Computed values

Formula, Case, Functional, Remark, Reaction energy from the separated reactants to the separated products [eV]
"amorphous Si2N2O surface terminated with 1.7 NH2, 3.4 OH and 3.4 NH groups per nm²", "reaction N-H* + SnCl4 → N-SnCl3* + HCl, A = 1.18 nm² per cell", ωB97M-V//r2SCAN+rVV10, not checked against measurements; its edge-sharing tetrahedra may be unusually reactive; one patch of a glass that a learned potential made; the slab has a lower form, 0.00